When an O atom (neighbours In at 2.07 Å (which has 4 O), In at 2.14 Å (6 O), In at 2.17 Å (6 O); 1.89 Å from the defect) at an O vacancy holding one H (charge +1; as H on metal; the missing O was bonded to 3 In; nearest metals In at 2.1 Å, In at 2.1 Å, In at 2.1 Å, Ga at 3.5 Å and In at 3.8 Å) in amorphous In-Ga-Zn oxide (In:Ga:Zn = 3:1:1) is calculated with r2SCAN ΔSCF (remark: not checked against measurements; a learned potential made the glass; without the cell's charged background, about 0.2 eV higher per unit of positive charge), the XPS chemical shift ΔE$_b$ of the O 1s level relative to its mean in the defect-free film is -0.16 eV.

When Si$_{Hf}$-N$_{i}$ in monoclinic hafnium oxide (charge +3, atom: O with 1 N at 1.39 Å and 2 Hf at 2.18 to 2.37 Å, 1.4 Å from the defect) is calculated with r2SCAN ΔSCF (remark: such values missed their lab check), the O 1s binding energy shift with respect to the corresponding site in the pristine bulk is 2.97 eV, the O 1s BE shift referenced to the mean over O sites in the pristine host is 2.73 eV, the initial-state component of the oxygen 1s XPS chemical shift, referenced to the same crystallographic site in the defect-free host is 2.63 eV and the final-state contribution to the O 1s core-level shift relative to the same site in the perfect crystal is 0.34 eV.